Simulation summary

r2SCAN+rVV10 gives the etch step (*O)2Si(OH)2 + H2O(g) → (*O)Si(OH)3 + *OH (H2O breaking the Si-O back bond, with a neighbouring group of the surface as the proton's relay) on α-quartz SiO2(0001) with 9.7 geminal silanols per nm² (1.44 nm² cell) a highest occupied level of the slab (before the step, relative to vacuum) of -8.38 eV, a lowest unoccupied level of the slab (before the step, relative to vacuum) of -1.92 eV and a change in the cell's outward dipole (at the transition state, from the surface before the step) of 0.00 e Å.
HSE06//r2SCAN+rVV10 gives Si(111) terminated with 1 ML H (one per top Si atom) and carrying an extra 3.5 H/nm² (1.15 nm² slab cell) (remark: a rebuilt layer, which a real surface needn't reach; r2SCAN+rVV10 missed its lab check on level shifts) a highest occupied level of the slab (relative to vacuum) of -5.31 eV and a lowest unoccupied level of the slab (relative to vacuum) of -3.53 eV.